At the DFT (PBEsol) level, the Cu(Zn) defect (8-fold site) in Ba1 Mg6 Zn4 (No. 187) (1 of 12 replaced) shows a ΔE_sub of 0.28 eV. At the HSE06 hybrid DFT level, a vanadium-on-tin substitution in Mg1 N2 Sn1 (No. 33) (1 of 8 replaced) (remark: doubtful: it includes the strain energy of another functional's geometry) shows a ΔE_sub of -2.38 eV. According to HSE06 hybrid DFT, the Zn(Mn) defect (site 2 of 2) in Cr1 Mn3 S6 (No. 148) (1 of 9 replaced) has a ΔE_sub of 1.06 eV. At the DFT (PBEsol) level, the Cr(Mo) defect in Mo1 Nb4 Si3 (No. 15) (1 of 4 replaced) shows a ΔE_sub of 0.21 eV. According to r2SCAN meta-GGA, the Sb(Se) defect (site 1 of 2) in Ba1 Li2 S1 Se3 Si1 (No. 8) (1 of 12 replaced) has a ΔE_sub of 3.02 eV. At the PET-OMAD-S (machine-learned potential) level, the Lu(Sn) defect in kesterite Cu2ZnSnSe4 (No. 82) (1 of 4 replaced) shows a ΔE_sub of -2.03 eV. At the AM05 level, the Te(Si) defect in andalusite (Al2SiO5) (1 of 4 replaced) (remark: doubtful: it includes the strain energy of another functional's geometry) shows a ΔE_sub of 7.56 eV. At the r²SCAN+rVV10 level, the Nb(Sn) defect in F8 Sn1 Sr2 (No. 12) (1 of 4 replaced) (remark: doubtful: it includes the strain energy of another functional's geometry) shows a ΔE_sub of -2.45 eV. At the PET-OMat-S (machine-learned potential) level, the Fe(Ni) defect (site 1 of 3) in Ni3 Rh1 Y4 (No. 25) (1 of 12 replaced) shows a ΔE_sub of 1.15 eV. At the r2SCAN meta-GGA level, the F(O) defect in N1 O1 P1 (No. 9) (1 of 12 replaced) shows a ΔE_sub of 1.99 eV. According to MACE-MPA-0 (machine-learned potential), the Pb(In) defect in ordered Zr3In0.5Al0.5 (No. 123) (1 of 4 replaced) has a ΔE_sub of 0.31 eV. At the r2SCAN meta-GGA level, the Cd(Sn) defect (site 1 of 2) in Ag1 Cu4 Ni8 Sn3 (No. 47) (1 of 6 replaced) shows a ΔE_sub of 0.80 eV. According to DFT (PBEsol), the Ni(Cu) defect (site 2 of 4) in ordered Sr0.25Ca0.75Cu (No. 156) (1 of 16 replaced) has a ΔE_sub of -0.04 eV. According to r2SCAN meta-GGA, the Se(O) defect in In1 O1 Y3 (No. 194) (1 of 6 replaced) has a ΔE_sub of 4.29 eV. According to MS0, the Br(Se) defect (site 2 of 2) in Nb1 Se2 (No. 194) (1 of 32 replaced) (remark: doubtful: it includes the strain energy of another functional's geometry) has a ΔE_sub of -0.60 eV. At the r2SCAN meta-GGA level, In substituting for Sn (site 1 of 2) in TiSn2PtSe8 (P3m1) (1 in 6) (remark: doubtful: it includes the strain energy of another functional's geometry) shows a ΔE_sub of 0.25 eV. At the SevenNet-0+D3(BJ) (machine-learned potential) level, the Cl(Br) defect in vacancy-ordered double perovskite Cs2TeBr6 (No. 225) (1 of 24 replaced) shows a ΔE_sub of -0.23 eV. At the r2SCAN meta-GGA level, the Br(S) defect (5-fold site) in Cs1 Li1 Mg1 S2 (No. 12) (1 of 12 replaced) (remark: doubtful) shows a ΔE_sub of 2.02 eV. At the HSE06 hybrid DFT level, the Mg(Cu) defect in Cu3 Nb1 S3 Se1 (No. 160) (1 of 12 replaced) (remark: doubtful: it includes the strain energy of another functional's geometry) shows a ΔE_sub of -0.06 eV. According to N12, the Ga(Al) defect (next to 2 Al) in Al3 Cu1 Y3 (No. 2) (1 of 12 replaced) has a ΔE_sub of -0.53 eV. According to HSE06 hybrid DFT, C substituting for B in Pt3B (P6322) (1 in 6) (remark: doubtful: it includes the strain energy of another functional's geometry) has a ΔE_sub of 2.38 eV. According to PET-OMAD-S+D3(BJ) (machine-learned potential), the Cd(In) defect (site 1 of 4) in Ga4 In4 Se7 Te1 (No. 1) (1 of 8 replaced) has a ΔE_sub of 0.63 eV. At the SevenNet-0 (machine-learned potential) level, the Cd(In) defect (next to 4 Ag, 2 Au and 3 In) in Ag4 Au3 In5 (No. 8) (1 of 15 replaced) shows a ΔE_sub of -0.01 eV. According to MACE-MPA-0 (machine-learned potential), the Rh(Nb) defect in tetragonal LaNbO4 (1 of 8 replaced) has a ΔE_sub of 8.95 eV. At the DFT (PBEsol) level, the Ga(Sn) defect in Pb4 Se1 Sn1 Te4 (No. 166) (1 of 4 replaced) shows a ΔE_sub of 0.55 eV. According to HSE06 hybrid DFT, P substituting for Se (6-fold site) in Ge2Se3 (R-3m) (1 in 21) (remark: doubtful: it includes the strain energy of another functional's geometry) has a ΔE_sub of 0.46 eV. At the vdW-DF-cx level, the Hf(Ca) defect (next to 3 Ba, 1 Ca and 4 Sr) in Ba2 Ca3 Sr2 (No. 166) (1 of 12 replaced) (remark: doubtful: it includes the strain energy of another functional's geometry) shows a ΔE_sub of 2.34 eV. At the HSE06 hybrid DFT level, Zr substituting for Ga (4-fold site) in β-Ga2O3 (C2/m) (1 in 12) (remark: doubtful: it includes the strain energy of another functional's geometry) shows a ΔE_sub of -1.13 eV. At the PET-OMat-S (machine-learned potential) level, the Pt(Co) defect in Co1 Sb1 Th1 (No. 216) (1 of 8 replaced) shows a ΔE_sub of -1.16 eV. At the DFT (PBEsol) level, the S(O) defect in Bi2 I1 O4 Yb1 (No. 123) (1 of 16 replaced) (remark: doubtful: two programs disagree under PBEsol) shows a ΔE_sub of 3.27 eV. According to r2SCAN meta-GGA, Al substituting for In in UIn3 (Pm-3m) (1 in 24) (remark: doubtful: it includes the strain energy of another functional's geometry) has a ΔE_sub of 0.22 eV. According to DFT (PBEsol), Zr substituting for Ta (site 1 of 2) in TiTa2NbC4 (P4mm) (1 in 8) has a ΔE_sub of -0.38 eV.